Calculated properties

According to PET-OMat-S (machine-learned potential), Ag2CuAl in P4/mmm has an isotropic shear modulus μ (Hill approximation) of 25.71 GPa, a Hill-averaged Young's modulus of 70.99 GPa, an elastic tensor component C11 of 111.8 GPa, an elastic tensor component C12 of 90.84 GPa, an elastic tensor component C13 of 94.76 GPa and an elastic tensor component C33 of 109.0 GPa.
At the PET-OMat-S (machine-learned potential) level, MnRh5Cu2 in I4/mmm shows an isotropic shear modulus μ (Hill approximation) of 92.20 GPa, a Hill-averaged Young's modulus of 234.3 GPa, an elastic tensor component C11 of 261.9 GPa, an elastic tensor component C12 of 111.6 GPa, an elastic tensor component C13 of 140.3 GPa and an elastic tensor component C33 of 224.2 GPa.
According to PET-OMat-S (machine-learned potential), Ir7Mn2 in P-31m (remark: not the ground state) has an isotropic shear modulus μ (Hill approximation) of 168.9 GPa, a Hill-averaged Young's modulus of 407.1 GPa, an elastic tensor component C11 of 483.1 GPa, an elastic tensor component C12 of 122.4 GPa, an elastic tensor component C13 of 89.33 GPa and an elastic tensor component C33 of 502.0 GPa.
According to EAM (force field), Co3PtAl2 in Cm (remark: doubtful: it relaxed to a cell whose proportions differ from the given one's by over 8%) has an isotropic shear modulus μ (Hill approximation) of 48.05 GPa, a Hill-averaged Young's modulus of 130.4 GPa, a VRH Poisson's ratio of 0.357, a speed of sound (longitudinal, polycrystalline) of 4.922 km/s, a vt (polycrystal) of 2.322 km/s and a θD from elastic constants of 329.0 K.
At the PET-OMat-S (machine-learned potential) level, RbInS2 in R-3m (lattice fixed to that of RbRhS2) shows an isotropic shear modulus μ (Hill approximation) of 36.23 GPa, a Hill-averaged Young's modulus of 96.90 GPa, an elastic tensor component C11 of 143.3 GPa, an elastic tensor component C12 of 68.05 GPa, an elastic tensor component C13 of 80.90 GPa and an elastic tensor component C33 of 148.8 GPa.
At the PBEsol level, Cs2SnCl4I2 in I4/mmm shows an isotropic shear modulus μ (Hill approximation) of 5.25 GPa, a Hill-averaged Young's modulus of 13.59 GPa, an elastic tensor component C11 of 20.50 GPa, an elastic tensor component C12 of 7.31 GPa and an elastic tensor component C13 of 8.92 GPa.
At the SevenNet-0 (machine-learned potential) level, Y3Cr5O12 in Ia-3d shows an isotropic shear modulus μ (Hill approximation) of 41.04 GPa, a Hill-averaged Young's modulus of 111.7 GPa, an elastic tensor component C11 of 186.6 GPa, an elastic tensor component C12 of 107.2 GPa, an elastic tensor component C44 of 41.95 GPa and a VRH Poisson's ratio of 0.361.
According to PBEsol, LiSc2NbO6 in P21/c has an isotropic shear modulus μ (Hill approximation) of 60.41 GPa, a Hill-averaged Young's modulus of 153.4 GPa, a VRH Poisson's ratio of 0.270, a speed of sound (longitudinal, polycrystalline) of 6.620 km/s and a vt (polycrystal) of 3.717 km/s.